DFT results

- copper (Cu) (Fm-3m), vacancy-trapped fluorine, F neighboring 12 Cu, incl. vacancy formation, μ_F from F2(g): PBEsol on rescaled r2SCAN geometries (remark: not checked against measurements) solution energy E_sol excluding zero-point energy -0.36 eV
- the 180° domain wall on (10-10) in R3c LiTaO3, the X wall, at -3% biaxial strain across the polar axis: DFT-PBEsol (remark: not checked against measurements) σDW 100.7 mJ/m², areal energy barrier for rigid domain-wall motion by one step 26.0 mJ/m², polarization jump across the domain wall 134.0 μC/cm²